With DFT-r2SCAN, we obtain for the (10-10) facet of Cu3Ta7O19 (P6_3/m, hexagonal) an ionisation energy of 5.7 eV.
Calculations on the (010) facet of Ag2CdSnSe4 (Pc, monoclinic) with r2SCAN+rVV10 yield an ionisation energy of 5.8 eV.
With r2SCAN+rVV10, we obtain for the (100) facet of RbNaAgSbSe4 (I-4, tetragonal) an ionisation energy of 5.4 eV.
Calculations on the (121) facet of perovskite yttrium orthoferrite with r2SCAN+U yield an ionisation energy of 6.0 eV.
Calculations on the (100) surface of CsRb2SeF (Pna21) with DFT-r2SCAN yield an ionisation energy of 2.3 eV.
Calculations on the (100) facet of Rb2BrClF8 (Immm, orthorhombic) with DFT-r2SCAN yield an ionisation energy of 7.0 eV.
With r2SCAN+U+rVV10, we obtain for the (101) facet of CuMg(OH)4 (C2/c, monoclinic) an ionisation energy of 5.5 eV.
Calculations on the (001) surface of Ba4P2S (Pnma) with r2SCAN+rVV10 yield an ionisation energy of 1.7 eV.
With DFT-r2SCAN, we obtain for the (111) facet of vacancy-ordered double perovskite cesium tellurium iodide an ionisation energy of 6.0 eV.
With r2SCAN+rVV10, we obtain for the (011) surface of AlSbO4 (P21212) an ionisation energy of 8.1 eV.
With r2SCAN+rVV10, we obtain for the (101) facet of Rb2TeCl4 (I4/mmm, tetragonal) an ionisation energy of 5.1 eV.
With DFT-r2SCAN, we obtain for the (0001) facet of InSe (indium monoselenide) (R-3m, rhombohedral) an ionisation energy of 6.0 eV.
With DFT-r2SCAN, we obtain for the (010) surface of TaTeI3 (C2/c) an ionisation energy of 5.2 eV.
With DFT-r2SCAN, we obtain for the (101) facet of Li4(C2)(CN2) (P4/mmm, tetragonal) an ionisation energy of 5.0 eV.
Calculations on the (001) facet of Pb2SeF2 (I4/mmm, tetragonal) with r2SCAN+rVV10 yield an ionisation energy of 5.1 eV.
With DFT-r2SCAN, we obtain for the (100) facet of CaHfGeO5 (C2/c, monoclinic) an ionisation energy of 6.7 eV.
With DFT-r2SCAN, we obtain for the (001) facet of Ni3Al4O9 (P-1, triclinic) an ionisation energy of 5.1 eV.
Calculations on the (001) facet of Ba2CuScO3Te (P4/nmm, tetragonal) with r2SCAN+rVV10 yield an ionisation energy of 2.0 eV.
Calculations on the (100) surface of CsSc3O5 (C2/m) with r2SCAN+rVV10 yield an ionisation energy of 4.3 eV.
With r2SCAN+rVV10, we obtain for the (10-2) facet of Ba2PdH4 (P2_1/c, monoclinic) an ionisation energy of 3.7 eV.
With DFT-r2SCAN, we obtain for the (001) facet of V2O5 (vanadium pentoxide) (P4/nmm, tetragonal) an ionisation energy of 8.3 eV.
Calculations on the (0001) facet of HgAsO3I (R-3, rhombohedral) with r2SCAN+rVV10 yield an ionisation energy of 6.4 eV.
Calculations on the (001) surface of Fe2Cr2O9 (C2/c) with r2SCAN+U+rVV10 yield an ionisation energy of 8.5 eV.
Calculations on the (10-12) facet of BaNd2Ir2H12Te (P-3m1, trigonal) with DFT-r2SCAN (remark: 4f levels left out) yield an ionisation energy of 5.3 eV.